Task: estimate the PET-OMAD-S (machine-learned potential) result for Mg4SSeTe2 in R3m (remark: without LO-TO splitting).
Answer: highest Γ-point phonon frequency 348 1/cm

Task: estimate the DFT-PBEsol result for Al2GaPAs2 in P3m1 (+2% biaxial strain in the (0001) plane) (remark: doubtful).
Answer: static dielectric constant 12.9

Task: estimate the DFT-PBEsol result for CrAuO2 in C2/m.
Answer: largest on-site spin moment 2.663 Bohr magnetons

Q: What does vdW-DF-cx give for Mg2SiGeO6 in Cm?
A: The electron effective mass m* is 0.36 m_e.

Q: What does DFT-PBEsol give for PtMn3F8 in P-42m (on the lattice of Mn3NiF8)?
A: The largest on-site spin moment is 4.446 Bohr magnetons.

Task: estimate the DFT-PBE result for platinum monogermanide (PtGe) in F-43m.
Answer: crystallographic density Dx 9.973 g/cm^3, mean nearest-neighbour distance 2.437 angstrom, length of lattice vector a 5.628 angstrom and min. NN distance for Pt 2.437 angstrom

Q: What does DFT-PBEsol give for MnHgTe2 in P-3m1 (on the lattice of CdMnTe2)?
A: The mean nearest-neighbour distance is 2.847 angstrom and the Hg-site bond length averaged over the 8 nearest neighbours is 3.205 angstrom.

Task: estimate the DFT-PBEsol result for NbTa5C3 in Cm (-2% biaxial strain in the (100) plane).
Answer: atomic volume 13.3 A^3/atom

Task: estimate the MACE-MPA-0 (machine-learned potential) result for LaYAl2O6 in P4/mmm.
Answer: wavenumber of the lowest-lying optical phonon at the Brillouin zone centre (negative if imaginary) -165.8 1/cm

Q: What does LAK give for CdLa2Ba2O6 in I4/mmm?
A: The DOS within ~0.4 eV of EF is 0.069 states/eV per atom.

Task: estimate the DFT-PBE result for Li7KO4 in P-43m.
Answer: wavenumber of the lowest-lying optical phonon at the Brillouin zone centre (negative if imaginary) -133.6 1/cm, relative permittivity εr (electronic contribution, averaged over directions) 3.118, mean long-wavelength refractive index 1.766 and birefringence (ne − no) 0.000

Task: estimate the PET-OMAD-S (machine-learned potential) result for a 2D form of MoTaTe4.
Answer: E_form -0.29 eV atom⁻¹